crystal	symmetry	case	functional	remark	result
alpha-quartz SiO2	P3221, no. 154	S-vacancy pair (SO–VO), total magnetic moment 1 μB for q = +1 and 0 μB for q = 0, metastable configuration at q = 0	DD-r2SCAN	one charge is never the lowest (negative U); such values missed their lab check	emission width at 0 K (electron capture at charge +1) 0.69 eV; emission width at 0 K (hole capture at charge 0) 0.68 eV
MoCl5 on H-precovered Ru(0001) at one monolayer, H in fcc hollows	-	molecular adsorbate, areal density 0.99 nm⁻²	rev-vdW-DF2	not checked against measurements	adsorption energy (negative if bound) -0.66 eV
Mo(CH2CHCHCH2)3(a) → Mo(CH2CHCHCH2)2(a) + CH2CHCHCH2(a) on the molybdenum (110) surface	-	-	rev-vdW-DF2	this method puts whole depositions too far uphill	reaction energy (each species adsorbed separately) -0.90 eV
the reaction CF3CHCHC(CF3)O* → CF3CCHC(CF3)O* + H* on Al-terminated θ-CuAl2(001)	-	-	rev-vdW-DF2	not checked against measurements; the surface itself rearranges	reaction energy (each species adsorbed separately) 0.71 eV
Co(CH2CHCH2)(CO)(a) → Co(CH2CHCH2)(a) + CO(a) on the cobalt (0001) surface	-	-	harmonic transition-state theory on r2SCAN+rVV10//rev-vdW-DF2	the same calculation in rev-vdW-DF2 missed its lab check on barriers	log10 of the forward rate constant in s⁻¹ (200 °C) 9.7; log10 of the forward rate constant in s⁻¹ (300 °C) 10.2; log10 of the forward rate constant in s⁻¹ (400 °C) 10.6; log10 of the backward rate constant in s⁻¹ (300 °C, per site at unit coverages) 12.2
hydroxylated monoclinic ZrO2(-111), with 4.5 bridging OH per nm²	-	Zr atom (in C7H12NOZr; bonded to O, N and 5 C, and to 2 O of the surface) of the adsorbed product of the step O-Zr(C5H5)(NMe2)2* + H2O → O-Zr(C5H5)(NMe2)(OH)* + HNMe2 (earlier: ZrCp(NMe2)3 binds at O-H and loses NMe2 as HNMe2), coverage 0.75 per nm²	r2SCAN ΔSCF on r2SCAN+rVV10 geometries	its lab check passed, but had no case like this; the product may have lower forms; less sure for a transition metal in a compound	core-level Zr 3d5/2 binding-energy shift (relative to the substrate's own line) -0.24 eV; initial-state part of the Zr 3d5/2 shift (relative to the substrate's own line) -0.20 eV; final-state (screening) part of the Zr 3d5/2 shift (relative to the substrate's own line) -0.04 eV
pristine Cu(111)	-	reaction [C2H5O]* + Hf(OtBu)4 → OtBu* + [C2H5O]Hf(OtBu)3 (Hf(OtBu)4 = tetrakis(tert-butoxo)hafnium) at a full inhibitor layer of ethanol (bound by EtOH → C2H5O* + ½ H2; 4.7 per nm²), less one molecule per cell,, cell footprint 1.48 nm², gas pressure set to 10 Pa	transition-state theory on rev-vdW-DF2//r2SCAN+rVV10	not checked against measurements; with estimated vibrations	Arrhenius activation energy of desorption of the gaseous product (250 °C) 0.90 eV; log10 of the rate constant of desorption of the gaseous product in s⁻¹ (250 °C) 10.3
adsorbed platinum cluster of 3 atoms on clean distorted cubic TaN(100)	-	most stable 3D or vertical isomer	DFT-PBEsol	a soft, vacancy-free slab, unlike the real crystal	shortest Pt-Pt distance within the cluster 2.47 Å; shortest distance to a surface N atom 2.01 Å; net Bader charge on the cluster -1.08 e; net Hirshfeld spin moment on the cluster 0.0 μB; adhesion energy against the free cluster frozen in this shape (positive if bound) 8.28 eV
AlH + O channel of gas-phase Al(O)H dissociation	-	-	PBE0-D3(BJ)//ωB97X-D3(BJ)	not checked against measurements	bond dissociation energy at 0 K 5.02 eV
alpha-Al2O3	R-3c	As on Al's site, charge +1, spin 1/2, about C3 symmetry	PBEsol on HSE06 geometries	this charge is never the stable one	net spin on all the Al atoms 0.02 electrons; net spin on all the As atoms 0.28 electrons; net spin on all the O atoms 0.70 electrons
gas-phase dissociative ionization e⁻ + toluene → Ph + CH3⁺ + 2 e⁻	-	-	B2GP-PLYP-D3(BJ)//ωB97X-D3(BJ)	this method's mean absolute error is over its lab check's limit	thermochemical threshold energy at 0 K 14.12 eV
glassy InGaZnO4	-	H atom (neighbours In at 1.79 Å (which has 5 O); nearest O at 2.63 and 2.66 Å) at an O vacancy holding one H (charge -1; as H on metal; the missing O was bonded to 1 In, 1 Ga and 1 Zn; nearest metals In at 1.8 Å, Zn at 1.9 Å, Ga at 2.1 Å, In at 2.7 Å and In at 3.5 Å)	HSE06 on r2SCAN geometries	such values missed their lab check, which had only other elements; a learned potential made the glass; it may ionize in a larger cell; metals trap two of the electrons, and in HSE06 such forms are almost never as stable as charge +1	quadrupole coupling C_Q of ²H 0.060 MHz; field-gradient asymmetry η 0.08